Computed values

| formula | symmetry | theory | mixing enthalpy with respect to Pm-3m Pd3Cu and Pm-3m Pt3Cu [meV atom⁻¹] |
|---|---|---|---|
| tetragonal intermetallic PdPt5Cu2 | I4/mmm | r2SCAN+SOC | -7.679 |